First-principles data

Crystal  Space group  Case  Method  Remark  Result
(001)-oriented Rb₂MnO₄ surface  Pnma, orthorhombic  -  RPBE  relaxed again to a c axis 6% longer than its try's  adsorption energy of H by RPBE -0.55 eV
(110)-oriented CeFe₉Si₄ surface  I4/mcm, tetragonal  -  RPBE  -  adsorption energy of H by RPBE -0.79 eV; adsorption energy of OH by RPBE -1.31 eV; adsorption energy of H less that of OH by RPBE 0.52 eV
BaIr3Ga2  P6/mmm  (11-21) surface  RPBE  -  adsorption energy of H by RPBE -0.71 eV; adsorption energy of CO by RPBE -2.115 eV; adsorption energy of H less that of CO by RPBE 1.40 eV
Cu2ZrTe3  C2/m  (100) surface, slab: large  RPBE  relaxed again to a volume 9% larger than its try's  adsorption energy of H by RPBE 1.03 eV
(010)-oriented RuTaO₄ surface  Cmmm, orthorhombic  slab: large  RPBE  -  adsorption energy of H by RPBE -0.287 eV
(001)-oriented HoRh₂Si₂ surface  I4/mmm, tetragonal  -  RPBE  -  adsorption energy of H by RPBE -0.22 eV; adsorption energy of CO by RPBE -1.468 eV; adsorption energy of H less that of CO by RPBE 1.24 eV
(112̄1)-oriented ZrNiAl-type YPdAl surface  -  -  RPBE  -  adsorption energy of H by RPBE -0.64 eV
Ti6GaC4  Cmcm  -  RPBE  −1.17 eV on another face  adsorption energy of H by RPBE -0.77 eV
Sc10In3Te3  P-62m  (0001) surface  RPBE  -  adsorption energy of H by RPBE -1.11 eV; adsorption energy of OH by RPBE -2.22 eV; adsorption energy of H less that of OH by RPBE 1.12 eV
(010)-oriented Zn₃Te₂Se surface  Cc, monoclinic  -  RPBE  relaxed again to a volume 9% larger than its try's  adsorption energy of H by RPBE 1.64 eV
(112̄1)-oriented C40 HfSn₂ surface  -  slab: large  RPBE  -  adsorption energy of H by RPBE -0.37 eV
CoNiSi₄  R3̄m, rhombohedral  -  RPBE  -  adsorption energy of H by RPBE -0.18 eV
(112̄0)-oriented Ce₂Co₁₅Ga₂ surface  R3̄m, rhombohedral  -  RPBE  -  adsorption energy of H by RPBE -0.73 eV; adsorption energy of N by RPBE -1.35 eV; adsorption energy of H less that of N by RPBE 0.62 eV
(110)-oriented Co₂FeGa surface  Fm3̄m, cubic  -  RPBE  -  adsorption energy of H by RPBE -0.64 eV; adsorption energy of CH3 by RPBE 0.54 eV; adsorption energy of H less that of CH3 by RPBE -1.18 eV
(101̄4)-oriented CaMgS₂ surface  R3̄m, rhombohedral  -  RPBE  -  adsorption energy of H by RPBE 1.93 eV
Er4Sb3Se  I4/mmm  -  RPBE  -  adsorption energy of H by RPBE 0.46 eV
YHf₃N₄  P6₃/mmc, hexagonal  -  RPBE  -  adsorption energy of H by RPBE -1.09 eV
Pd4Pt4Bi  I4/mmm  (301) surface  RPBE  -  adsorption energy of H by RPBE -0.55 eV; adsorption energy of CO by RPBE -1.679 eV; adsorption energy of H less that of CO by RPBE 1.13 eV
(101)-oriented Ag₂Al₂TeS₃ surface  C2, monoclinic  -  RPBE  -  adsorption energy of H by RPBE 0.29 eV
TmAgTe2  P-421m  (001) surface  RPBE  -  adsorption energy of H by RPBE 1.27 eV
(111)-oriented Nb₃Ni surface  Pm3̄n, cubic  -  RPBE  -  adsorption energy of H by RPBE -1.01 eV; adsorption energy of OH by RPBE -1.80 eV; adsorption energy of H less that of OH by RPBE 0.78 eV
ZrTa3N6  P21/m  (30-1) surface  RPBE  -  adsorption energy of H by RPBE -0.17 eV
(102)-oriented Cr₃Pd₁₃ surface  I4/mmm, tetragonal  -  RPBE  -  adsorption energy of H by RPBE -0.42 eV
(001)-oriented Zr₂Ni₆Cu surface  C2/m, monoclinic  slab: large  RPBE  -  adsorption energy of H by RPBE -0.77 eV
(001)-oriented La₃Ir₂Cu surface  Pnma, orthorhombic  -  RPBE  -  adsorption energy of H by RPBE -0.57 eV; adsorption energy of NH by RPBE -0.82 eV; adsorption energy of H less that of NH by RPBE 0.25 eV
(102)-oriented ErCuAs₂ surface  P4/nmm, tetragonal  -  RPBE  -  adsorption energy of H by RPBE -0.13 eV
La5RhSb2  Pnma  (011) surface  RPBE  -  adsorption energy of H by RPBE -0.91 eV; adsorption energy of OH by RPBE -2.23 eV; adsorption energy of H less that of OH by RPBE 1.33 eV
ZrB  R-3m  (0001) surface  RPBE  -  adsorption energy of H by RPBE -1.06 eV
(001)-oriented HfPd₁₂Pb₃ surface  P4/mmm, tetragonal  -  RPBE  -  adsorption energy of H by RPBE -0.27 eV; adsorption energy of S by RPBE -1.47 eV; adsorption energy of H less that of S by RPBE 1.20 eV
Mg2HfZr2  I4/mmm  (001) surface  RPBE  -  adsorption energy of H by RPBE -0.03 eV; adsorption energy of OH by RPBE -1.304 eV; adsorption energy of H less that of OH by RPBE 1.27 eV
(112)-oriented HfPt₆Sn surface  P4/mmm, tetragonal  -  RPBE  -  adsorption energy of H by RPBE -0.52 eV; adsorption energy of S by RPBE -1.63 eV; adsorption energy of H less that of S by RPBE 1.11 eV
(011̄1)-oriented Ba₆Ru₃O₁₄ surface  P3, trigonal  -  RPBE  relaxed again to a c axis 11% longer than its try's  adsorption energy of H by RPBE -0.54 eV